## 33R-SiC [R3m], holes
r2SCAN + spin-orbit coupling results
Seebeck coefficient at 900 K and a carrier concentration of 1e+18 cm⁻³: 743 μV/K
Seebeck coefficient at 900 K and a carrier concentration of 1e+19 cm⁻³: 545 μV/K
Seebeck coefficient at 900 K and a carrier concentration of 1e+21 cm⁻³: 161 μV/K

## CaGa2As2 [#166], holes
r2SCAN + spin-orbit coupling results
remark: The undoped crystal's own electrons and holes change the coefficient by 10 μV/K or more up to 10¹⁹ per cm³ at 600 K and up to 10¹⁹ at 900 K, and the second set's often at heavier doping and lower temperature too. Those values hang on the gap, and on giving electrons and holes the same relaxation time. r2SCAN usually makes a gap too narrow. HSE06 gives these bands a gap of 0.38 eV
Seebeck coefficient at 900 K and a carrier concentration of 1e+18 cm⁻³: 9 μV/K

## beta-cadmium diphosphide [#96], holes
HSE06 + spin-orbit coupling results
Seebeck coefficient at 900 K and a carrier concentration of 1e+18 cm⁻³: 745 μV/K
Seebeck coefficient at 900 K and a carrier concentration of 1e+19 cm⁻³: 547 μV/K
Seebeck coefficient at 900 K and a carrier concentration of 1e+20 cm⁻³: 349 μV/K
Seebeck coefficient at 900 K and a carrier concentration of 1e+21 cm⁻³: 158 μV/K

## tellurantimony (diantimony tritelluride), conduction electrons
HSE06 + spin-orbit coupling results
Seebeck coefficient at 900 K and a carrier concentration of 1e+18 cm⁻³: 18 μV/K

## ordered Mg0.2Zn0.8S [#156], conduction electrons
r2SCAN + spin-orbit coupling results
Seebeck coefficient at 900 K and a carrier concentration of 1e+18 cm⁻³: -436 μV/K
Seebeck coefficient at 900 K and a carrier concentration of 1e+19 cm⁻³: -244 μV/K
Seebeck coefficient at 900 K and a carrier concentration of 1e+20 cm⁻³: -95 μV/K

## ordered Ba0.5Ca0.5O [#62], conduction electrons
HSE06 + spin-orbit coupling results
Seebeck coefficient at 900 K and a carrier concentration of 1e+18 cm⁻³: -609 μV/K
Seebeck coefficient at 900 K and a carrier concentration of 1e+19 cm⁻³: -411 μV/K
Seebeck coefficient at 900 K and a carrier concentration of 1e+20 cm⁻³: -224 μV/K
Seebeck coefficient at 900 K and a carrier concentration of 1e+21 cm⁻³: -96 μV/K

## Sr2CaTe3 [#164], conduction electrons
HSE06 + spin-orbit coupling results
Seebeck coefficient at 900 K and a carrier concentration of 1e+18 cm⁻³: -620 μV/K
Seebeck coefficient at 900 K and a carrier concentration of 1e+19 cm⁻³: -423 μV/K
Seebeck coefficient at 900 K and a carrier concentration of 1e+20 cm⁻³: -231 μV/K
Seebeck coefficient at 900 K and a carrier concentration of 1e+21 cm⁻³: -80 μV/K

## Rb5InPb8 [R-3m], electrons
r2SCAN + spin-orbit coupling results
remark: The undoped crystal's own electrons and holes change the coefficient by 10 μV/K or more up to 10¹⁹ per cm³ at 600 K and up to 10²⁰ at 900 K, and the second set's often at heavier doping and lower temperature too. Those values hang on the gap, and on giving electrons and holes the same relaxation time. r2SCAN usually makes a gap too narrow. HSE06 gives these bands a gap of 0.50 eV
Seebeck coefficient at 900 K and a carrier concentration of 1e+18 cm⁻³: 0 μV/K

## MgO (magnesium monoxide) [#194], conduction electrons
HSE06 + spin-orbit coupling results
Seebeck coefficient at 900 K and a carrier concentration of 1e+18 cm⁻³: -524 μV/K
Seebeck coefficient at 900 K and a carrier concentration of 1e+19 cm⁻³: -328 μV/K
Seebeck coefficient at 900 K and a carrier concentration of 1e+20 cm⁻³: -144 μV/K

## FeAl3 [P42/mnm], electrons
HSE06 + spin-orbit coupling results
Seebeck coefficient at 900 K and a carrier concentration of 1e+18 cm⁻³: 135 μV/K
Seebeck coefficient at 900 K and a carrier concentration of 1e+19 cm⁻³: -309 μV/K
Seebeck coefficient at 900 K and a carrier concentration of 1e+20 cm⁻³: -338 μV/K
Seebeck coefficient at 900 K and a carrier concentration of 1e+21 cm⁻³: -176 μV/K

## SrCa2PN [#123], holes
HSE06 + spin-orbit coupling results
Seebeck coefficient at 900 K and a carrier concentration of 1e+18 cm⁻³: 579 μV/K
Seebeck coefficient at 900 K and a carrier concentration of 1e+19 cm⁻³: 386 μV/K
Seebeck coefficient at 900 K and a carrier concentration of 1e+20 cm⁻³: 214 μV/K
Seebeck coefficient at 900 K and a carrier concentration of 1e+21 cm⁻³: 91 μV/K

## NaNbS2 [P63/mmc], electrons
r2SCAN + spin-orbit coupling results
remark: The undoped crystal's own electrons and holes change the coefficient by 10 μV/K or more up to 10¹⁹ per cm³ at 900 K, and the second set's often at heavier doping and lower temperature too. Those values hang on the gap, and on giving electrons and holes the same relaxation time. r2SCAN usually makes a gap too narrow. HSE06 gives these bands a gap of 1.12 eV
Seebeck coefficient at 900 K and a carrier concentration of 1e+18 cm⁻³: -281 μV/K

## Sn2Sb2Te4S [P-3m1], holes
HSE06 + spin-orbit coupling results
Seebeck coefficient at 900 K and a carrier concentration of 1e+18 cm⁻³: 48 μV/K
Seebeck coefficient at 900 K and a carrier concentration of 1e+21 cm⁻³: 94 μV/K

## ScInSe2 [#166], conduction electrons
HSE06 + spin-orbit coupling results
Seebeck coefficient at 900 K and a carrier concentration of 1e+18 cm⁻³: 118 μV/K
Seebeck coefficient at 900 K and a carrier concentration of 1e+19 cm⁻³: -186 μV/K

## CsNa3P4O12·4H2O [#44], holes
HSE06 + spin-orbit coupling results
remark: The holes are so heavy that they may hop rather than move in bands, which the calculation assumes
Seebeck coefficient at 900 K and a carrier concentration of 1e+18 cm⁻³: 812 μV/K
Seebeck coefficient at 900 K and a carrier concentration of 1e+19 cm⁻³: 613 μV/K
Seebeck coefficient at 900 K and a carrier concentration of 1e+20 cm⁻³: 415 μV/K
Seebeck coefficient at 900 K and a carrier concentration of 1e+21 cm⁻³: 214 μV/K

## Mg2PtSi [#194], conduction electrons
r2SCAN + spin-orbit coupling results
remark: The undoped crystal's own electrons and holes change the coefficient by 10 μV/K or more up to 10²¹ per cm³ at 300 K, up to 10²¹ at 600 K and up to 10²¹ at 900 K, and the second set's often at heavier doping and lower temperature too. Those values, of which some even have their sign reversed, hang on the overlap, and on giving electrons and holes the same relaxation time
Seebeck coefficient at 900 K and a carrier concentration of 1e+20 cm⁻³: 2 μV/K
Seebeck coefficient at 900 K and a carrier concentration of 1e+21 cm⁻³: 0 μV/K

## Cs3CdH5 [#140], conduction electrons
HSE06 + spin-orbit coupling results
Seebeck coefficient at 900 K and a carrier concentration of 1e+18 cm⁻³: -706 μV/K
Seebeck coefficient at 900 K and a carrier concentration of 1e+19 cm⁻³: -508 μV/K
Seebeck coefficient at 900 K and a carrier concentration of 1e+20 cm⁻³: -312 μV/K
Seebeck coefficient at 900 K and a carrier concentration of 1e+21 cm⁻³: -132 μV/K

## CaCuN [P42/mmc], holes
HSE06 + spin-orbit coupling results
Seebeck coefficient at 900 K and a carrier concentration of 1e+18 cm⁻³: 805 μV/K
Seebeck coefficient at 900 K and a carrier concentration of 1e+19 cm⁻³: 651 μV/K
Seebeck coefficient at 900 K and a carrier concentration of 1e+20 cm⁻³: 454 μV/K
Seebeck coefficient at 900 K and a carrier concentration of 1e+21 cm⁻³: 257 μV/K

## ordered MgTe0.8Se0.2 [#156], holes
HSE06 + spin-orbit coupling results
Seebeck coefficient at 900 K and a carrier concentration of 1e+18 cm⁻³: 600 μV/K
Seebeck coefficient at 900 K and a carrier concentration of 1e+19 cm⁻³: 405 μV/K
Seebeck coefficient at 900 K and a carrier concentration of 1e+20 cm⁻³: 238 μV/K
Seebeck coefficient at 900 K and a carrier concentration of 1e+21 cm⁻³: 118 μV/K

## SrAs2O6 [P-31m], holes
HSE06 + spin-orbit coupling results
remark: The holes are so heavy that they may hop rather than move in bands, which the calculation assumes
Seebeck coefficient at 900 K and a carrier concentration of 1e+18 cm⁻³: 918 μV/K
Seebeck coefficient at 900 K and a carrier concentration of 1e+19 cm⁻³: 719 μV/K
Seebeck coefficient at 900 K and a carrier concentration of 1e+20 cm⁻³: 521 μV/K
Seebeck coefficient at 900 K and a carrier concentration of 1e+21 cm⁻³: 322 μV/K

## BaAl2Si2 [#63], conduction electrons
r2SCAN + spin-orbit coupling results
remark: The undoped crystal's own electrons and holes change the coefficient by 10 μV/K or more up to 10²¹ per cm³ at 300 K, up to 10²¹ at 600 K and up to 10²¹ at 900 K, and the second set's often at heavier doping and lower temperature too. Those values hang on the overlap, and on giving electrons and holes the same relaxation time. r2SCAN can close a real gap
Seebeck coefficient at 900 K and a carrier concentration of 1e+18 cm⁻³: -4 μV/K
Seebeck coefficient at 900 K and a carrier concentration of 1e+19 cm⁻³: -4 μV/K

## CaMgSi (calcium magnesium silicide) [#62], holes
r2SCAN + spin-orbit coupling results
remark: The undoped crystal's own electrons and holes change the coefficient by 10 μV/K or more up to 10¹⁸ per cm³ at 300 K, up to 10¹⁹ at 600 K and up to 10²⁰ at 900 K, and the second set's often at heavier doping and lower temperature too. Those values, of which some even have their sign reversed, hang on the gap, and on giving electrons and holes the same relaxation time. r2SCAN usually makes a gap too narrow. HSE06 gives these bands a gap of 0.29 eV
Seebeck coefficient at 900 K and a carrier concentration of 1e+19 cm⁻³: 2 μV/K

## La2SiO5 (lanthanum monosilicate) [#15], conduction electrons
HSE06 + spin-orbit coupling results
Seebeck coefficient at 900 K and a carrier concentration of 1e+21 cm⁻³: -25 μV/K

## LaCuSi [#194], conduction electrons
r2SCAN + spin-orbit coupling results
remark: The undoped crystal's own electrons and holes change the coefficient by 10 μV/K or more up to 10²¹ per cm³ at 300 K, up to 10²¹ at 600 K and up to 10²¹ at 900 K, and the second set's often at heavier doping and lower temperature too. Those values hang on the overlap, and on giving electrons and holes the same relaxation time. r2SCAN can close a real gap. HSE06 gives these bands no gap
Seebeck coefficient at 900 K and a carrier concentration of 1e+18 cm⁻³: -16 μV/K
Seebeck coefficient at 900 K and a carrier concentration of 1e+19 cm⁻³: -16 μV/K
Seebeck coefficient at 900 K and a carrier concentration of 1e+20 cm⁻³: -17 μV/K

## CsYbBr3 [Pm-3m], holes
r2SCAN + spin-orbit coupling results
remark: The undoped crystal's own electrons and holes change the coefficient by 10 μV/K or more up to 10¹⁸ per cm³ at 300 K, up to 10²⁰ at 600 K and up to 10²¹ at 900 K, and the second set's often at heavier doping and lower temperature too. Those values, of which some even have their sign reversed, hang on the gap, and on giving electrons and holes the same relaxation time. r2SCAN usually makes a gap too narrow. HSE06 gives these bands a gap of 2.36 eV; The holes are so heavy that they may hop rather than move in bands, which the calculation assumes
Seebeck coefficient at 900 K and a carrier concentration of 1e+21 cm⁻³: 5 μV/K

## SrGa12O19 (strontium hexagallate) [#194], conduction electrons
r2SCAN + spin-orbit coupling results
Seebeck coefficient at 900 K and a carrier concentration of 1e+18 cm⁻³: -475 μV/K
Seebeck coefficient at 900 K and a carrier concentration of 1e+19 cm⁻³: -280 μV/K
Seebeck coefficient at 900 K and a carrier concentration of 1e+20 cm⁻³: -110 μV/K

## RbCu2Br3 [#63], holes
HSE06 + spin-orbit coupling results
remark: The holes are so heavy that they may hop rather than move in bands, which the calculation assumes
Seebeck coefficient at 900 K and a carrier concentration of 1e+18 cm⁻³: 843 μV/K
Seebeck coefficient at 900 K and a carrier concentration of 1e+19 cm⁻³: 645 μV/K
Seebeck coefficient at 900 K and a carrier concentration of 1e+20 cm⁻³: 447 μV/K
Seebeck coefficient at 900 K and a carrier concentration of 1e+21 cm⁻³: 249 μV/K

## Ba3SrBi2O9 [#164], holes
HSE06 + spin-orbit coupling results
Seebeck coefficient at 900 K and a carrier concentration of 1e+18 cm⁻³: 862 μV/K
Seebeck coefficient at 900 K and a carrier concentration of 1e+19 cm⁻³: 671 μV/K
Seebeck coefficient at 900 K and a carrier concentration of 1e+20 cm⁻³: 473 μV/K
Seebeck coefficient at 900 K and a carrier concentration of 1e+21 cm⁻³: 275 μV/K

## CuHg2BSe4 [I-4], holes
HSE06 + spin-orbit coupling results
Seebeck coefficient at 900 K and a carrier concentration of 1e+18 cm⁻³: 75 μV/K
Seebeck coefficient at 900 K and a carrier concentration of 1e+19 cm⁻³: 482 μV/K
Seebeck coefficient at 900 K and a carrier concentration of 1e+20 cm⁻³: 308 μV/K
Seebeck coefficient at 900 K and a carrier concentration of 1e+21 cm⁻³: 154 μV/K

## Tl2Sr(SeO4)2 [#166], holes
HSE06 + spin-orbit coupling results
Seebeck coefficient at 900 K and a carrier concentration of 1e+18 cm⁻³: 864 μV/K
Seebeck coefficient at 900 K and a carrier concentration of 1e+19 cm⁻³: 666 μV/K
Seebeck coefficient at 900 K and a carrier concentration of 1e+20 cm⁻³: 468 μV/K
Seebeck coefficient at 900 K and a carrier concentration of 1e+21 cm⁻³: 268 μV/K

## C11H9CuIN3O [#2], holes
r2SCAN + spin-orbit coupling results
remark: The undoped crystal's own electrons and holes change the coefficient by 10 μV/K or more up to 10¹⁹ per cm³ at 900 K, and the second set's often at heavier doping and lower temperature too. Those values, of which some even have their sign reversed, hang on the gap, and on giving electrons and holes the same relaxation time. r2SCAN usually makes a gap too narrow. HSE06 gives these bands a gap of 2.62 eV; The holes are so heavy that they may hop rather than move in bands, which the calculation assumes
Seebeck coefficient at 900 K and a carrier concentration of 1e+19 cm⁻³: 223 μV/K
Seebeck coefficient at 900 K and a carrier concentration of 1e+21 cm⁻³: 164 μV/K

## Cd2OS [I-42d], holes
HSE06 + spin-orbit coupling results
Seebeck coefficient at 900 K and a carrier concentration of 1e+18 cm⁻³: 757 μV/K
Seebeck coefficient at 900 K and a carrier concentration of 1e+19 cm⁻³: 562 μV/K
Seebeck coefficient at 900 K and a carrier concentration of 1e+20 cm⁻³: 368 μV/K
Seebeck coefficient at 900 K and a carrier concentration of 1e+21 cm⁻³: 196 μV/K